{"formula": "gas-phase reaction W(NEt2)5 → W(NHEt)(NEt2)4 + C2H4", "xc": "transition-state theory on PBE0-D3(BJ)", "remark": "not checked against measurements", "log10 of the high-pressure rate constant in s⁻¹ (200 °C)": -15.8, "log10 of the high-pressure rate constant in s⁻¹ (300 °C)": -10.6, "log10 of the high-pressure rate constant in s⁻¹ (400 °C)": -7.0}
{"formula": "gas-phase reaction Pb(OMe)2 → PbH(OMe) + HCHO", "xc": "transition-state theory on CCSD(T)//ωB97M-V", "remark": "not checked against measurements; the saddle lies below the separated products", "log10 of the high-pressure rate constant in s⁻¹ (200 °C)": -1.4, "log10 of the high-pressure rate constant in s⁻¹ (300 °C)": 1.2, "log10 of the high-pressure rate constant in s⁻¹ (400 °C)": 3.0}
{"formula": "gas-phase reaction Ti(tBu)4 → TiH(tBu)3 + Me2C=CH2", "xc": "transition-state theory on r²SCAN-D4//PBE0-D3(BJ)", "remark": "not checked against measurements", "log10 of the high-pressure rate constant in s⁻¹ (200 °C)": -4.6, "log10 of the high-pressure rate constant in s⁻¹ (300 °C)": -1.5, "log10 of the high-pressure rate constant in s⁻¹ (400 °C)": 0.7}
{"formula": "the gas-phase reaction AsH2Ph → AsH + C6H6", "xc": "transition-state theory on r²SCAN-D4//PBE0-D3(BJ)", "remark": "not checked against measurements; the program warned about an electronic state; the products need a change of spin", "log10 of the high-pressure rate constant in s⁻¹ (200 °C)": -6.9, "log10 of the high-pressure rate constant in s⁻¹ (300 °C)": -3.3, "log10 of the high-pressure rate constant in s⁻¹ (400 °C)": -0.8}